Calculated properties

one H atom captured in an O vacancy in a-InGaZnO_x (In:Ga:Zn = 10:1:1) (site mean) was studied in HSE06 (relaxed in HSE06) (remark: a learned potential made the glass; not checked against measurements), where its reaction energy per H of filling the vacancy from H2 gas (negative if favourable) (charge 0 when empty and +1 when filled, Fermi level at the conduction band minimum) equals -0.52 eV and its reaction energy per H of filling the vacancy from H2 gas (negative if favourable) (charge +2 when empty and +1 when filled, Fermi level at the conduction band minimum) equals -0.06 eV.